Simulation summary

wadsleyite (Mg2SiO4) (space group No. 74), N dopant on an O site (N_{O}), Wyckoff position 8h (0, 0.01, 0.26), at the chemical potential limit most favourable to the defect | r2SCAN with HSE06 band edges | energy of formation for net charge 0 with the electron chemical potential at the VBM 2.57 eV | energy of formation for net charge -1 with the electron chemical potential at the VBM 5.59 eV
PuNCl (space group No. 166) | r2SCAN+rVV10 | Cl 3p orbital occupancy per atom 5.2 | VBM-referenced center of mass of the occupied Cl 3p partial DOS -3.50 eV
ZnHfCa (space group No. 129) | r2SCAN | D(EF) 0.68 per eV per atom
Al2Ga2Mn11V (space group No. 166) | r2SCAN + spin-orbit coupling | magnetic anisotropy constant K -0.12 MJ/m³ | E_MAE -0.014 meV per magnetic atom
Sn2AuAg2 (space group No. 2), Au-197 Moessbauer spectrometry | r2SCAN | quadrupole splitting (QS) at the Au site 1.43 mm/s | main component Vzz of the EFG tensor at Au 12.4 ×10²¹ V/m² | asymmetry parameter η of the Au EFG tensor 0.73
Cu2Sr4O7 (space group No. 14), Cl dopant on an O site (Cl_{O}), Wyckoff 4e, x = 0.31, y = 0.73, z = 0.19, equilibrated with the competing phases the compound would decompose into | r2SCAN with HSE06 band edges (remark: further charges may be stable) | energy of formation for net charge +1 with the electron chemical potential at the VBM 0.36 eV
MoSe2 on BiTeCl | r2SCAN+rVV10 with HSE06 band edges (remark: unreliable, as it has next to no gap; this method failed a lab check: barrier for holes) | valence band discontinuity ΔEv (positive if higher in BiTeCl) -1.516 eV
PtAs2(100) [Pa-3]/GeO2(110) [P42/mnm] | r2SCAN+rVV10 with HSE06 band edges | valence band discontinuity ΔEv (positive if higher in PtAs2) 2.44 eV | conduction band discontinuity ΔEc (positive if higher in PtAs2) -0.67 eV